With PET-OMat-S+D3(BJ) (machine-learned potential), we obtain for As$_{4}$LaMg$_{4}$Na (P2/m) a lowest optical phonon at the zone centre (negative if imaginary) of 81.19 cm⁻¹.